## adsorbate-free NiO(100), reaction Ni* + SiCl4(g) → [1 Si in Ni's place, with 2 Cl adsorbed]* + NiCl2(g) at a top Ni atom (originally bonded to 5 O), 1.38 nm² cell
rev-vdW-DF2//r2SCAN+rVV10 results
remark: not checked against measurements
ΔE_conv: -0.79 eV

## bare (-111) surface of monoclinic HfO2, reaction Hf* + 2 BBr3(g) → [2 B in Hf's place, with 2 Br adsorbed]* + HfBr4(g) at a top Hf atom (originally bonded to 6 O), 1.31 nm² cell
HSE06-D3(BJ)//r2SCAN+rVV10 results
remark: not checked against measurements
ΔE_conv: -5.65 eV

## bare (-111) surface of monoclinic ZrO2, reaction Zr* + TaF5(g) → [1 Ta in Zr's place, with 1 F adsorbed]* + ZrF4(g) at a top Zr atom (originally bonded to 6 O), 1.33 nm² cell
HSE06-D3(BJ)//r2SCAN+rVV10 results
remark: not checked against measurements
ΔE_conv: -0.62 eV

## adsorbate-free MgO(100), reaction Mg* + GaCl3(g) → [1 Ga in Mg's place, with 1 Cl adsorbed]* + MgCl2(g) at a top Mg atom (originally bonded to 5 O), 1.41 nm² cell
ωB97M-V//r2SCAN+rVV10 results
remark: not checked against measurements
ΔE_conv: 0.34 eV